* RhZn in Pm-3m: MS2 net magnetic moment 0.00 μB/atom
* Ag2HgSnTe2Se2 in C2: HSE06 calculated band gap 0.45 eV
* monoclinic barium lead gallium oxide (Ba7PbGa32O56) in C2: r²SCAN net magnetic moment 0.00 μB/atom
* ScNi4Zn in F-43m: r²SCAN+rVV10 formation energy -0.38 eV/atom
* orthorhombic Mn6Co5Ga intermetallic in Cmmm: r²SCAN density 7.82 g/cm³, energy above competing phases 26 meV/atom, cohesive energy 4.01 eV/atom, states at Fermi level 0.39 per eV per atom
* tetragonal nickel iridium silicide (NiIr3Si2) in P-4m2: r²SCAN spin polarisation of the current, negative for the minority spin 0.00 %, lowest plasma frequency of any direction 6.42 eV, highest plasma frequency of any direction 7.10 eV, resistivity times mean free path 8.0 10⁻¹⁶ Ω m², resistivity times mean free path, along the best axis 7.5 10⁻¹⁶ Ω m², resistivity times mean free path, along the worst axis 9.3 10⁻¹⁶ Ω m²
* hcp elemental magnesium in P63/mmc, no spin: r²SCAN density 1.80 g/cm³, cohesive energy 1.71 eV/atom, states at Fermi level 0.363 per eV per atom; vs lab value: Mg (hex, P63/mmc): density 1.74 g/cm³; Mg (hexagonal, P63/mmc): cohesive energy 1.51 eV per atom
* cubic manganese boride (Mn23B6) in Fm-3m: r²SCAN shear modulus 99 GPa, Young's modulus 225 GPa
* SiAs4Se8 in P-4: DD-RSH-CAM with spin-orbit coupling calculated band gap 2.02 eV
* monoclinic Al2Ge2O7 in C2/c: HSE06 calculated least direct gap 5.56 eV, calculated band gap with spin-orbit coupling 5.56 eV
* Cs2AuBr5 in P4/mmm: r²SCAN+rVV10 shear modulus 7 GPa, Young's modulus 17 GPa
* tetragonal CaPt4Ga2 intermetallic in P42/mnm, (211) surface plane: PBEsol work function 4.49 eV
* orthorhombic Ba3Ni intermetallic in Cmmm: r²SCAN volume 49.4 Å³/atom
* cubic Ba2AuBi intermetallic in Fm-3m: the study of doping limits (r²SCAN, against HSE06's band edges) p-type doping limit above the valence-band top 0.37 eV
* orthorhombic calcium yttrium silicide (CaYSi2) in Pmma: r²SCAN bulk modulus 74 GPa
* orthorhombic magnesium mercury sulfide (Mg2HgS3) in Cmc21: HSE06 volume 23.7 Å³/atom